Calculated properties

Cu (111), bare, reaction [C2H3O2]* + Ru(PhEt)(Et-chd) → [C2H3O2]Ru(PhEt)* + Et-chd (Ru(PhEt)(Et-chd) = (1-ethyl-1,4-cyclohexadiene)(ethylbenzene)ruthenium) at a full inhibitor layer of acetic acid (bound by AcOH → C2H3O2* + ½ H2; 6.7 per nm²), less one molecule per cell,, slab cell with a surface area of 1.48 nm² | optB88-vdW//r2SCAN+rVV10 (remark: not checked against measurements) | reaction energy (from the separated reactants to the separated products) 1.43 eV
amorphous MoO3 with 4.1 OH per nm² (a model of molybdenum's native oxide), reaction [C5H5N]* + Ru(tmm)(CO)3 → [C5H5N]Ru(tmm)(CO)2* + CO (Ru(tmm)(CO)3 = tricarbonyl(trimethylenemethane)ruthenium) at a full inhibitor layer of pyridine (bound by pyridine → C5H4N* + H*; 2.0 per nm²), 1.46 nm² cell, gas at 10 Pa | transition-state theory on HSE06-D3(BJ)//r2SCAN+rVV10 (remark: not checked against measurements; a structure isn't fully relaxed; from a constrained structure, not a true saddle; one patch of a glass that a learned potential made; with estimated vibrations) | log10 of the net rate per site in s⁻¹, ignoring competing reactions (150 °C) -18.7 | log10 of the net rate per site in s⁻¹, ignoring competing reactions (250 °C) -15.2 | log10 of the net rate per site in s⁻¹, ignoring competing reactions (350 °C) -12.9